Computed values

DFT-r2SCAN run on TaMgO (Cm) finished: density = 9.95 g/cm³, energy above competing phases = 48 meV/atom
DFT-r2SCAN run on MoCrSc2N5 (P2/m) finished: density = 5.49 g/cm³, energy above competing phases = 88 meV/atom, cohesive energy = 5.80 eV/atom, states at Fermi level = 0.11 per eV per atom
DFT-r2SCAN run on Fe4CoB12N12Se3S2(0 0 1) surface (C2/m) finished: ionization potential = 4.97 eV
PBE0 run on lammerite (Cu3(AsO4)2) (P21/c) finished: largest atomic moment = 0.78 μB, magnetisation = 0.00 T, lead of parallel spins over the best other order = -6 meV per magnetic atom
r2SCAN+U run on Ti2Li2K3F11 (P4mm) (remark: the magnetic order is undecided) finished: largest atomic moment = 0.70 μB, magnetisation = 0.03 T
r2SCAN+rVV10 run on Cu2CTe3 (P-3m1) finished: density = 5.91 g/cm³, energy above competing phases = 61 meV/atom, cohesive energy = 3.90 eV/atom, states at Fermi level = 0.33 per eV per atom
r2SCAN+rVV10 run on rhodium(III) oxide hydroxide (RhO(OH)) (R3m) finished: formation energy = -1.00 eV per atom
r2SCAN+U run on Fe2V2O7 (Fdd2) finished: density = 3.75 g/cm³
DFT-r2SCAN run on Tm3Y13O24 (P1) finished: bulk modulus = 152 GPa
DFT-r2SCAN run on Al5Au2Mg3 (C2/c) finished: formation energy = -0.32 eV per atom
DFT-r2SCAN run on Mn3Hf3C(1 1 1) surface (Fd-3m) finished: surface energy = 2.08 J/m²
r2SCAN+rVV10 run on Ru3S5F2 (P21) finished: largest atomic moment = 1.07 μB, magnetisation = 0.00 T, size of the spin polarisation at Fermi level = 0.00 %, lead of parallel spins over the best other order = -13 meV per magnetic atom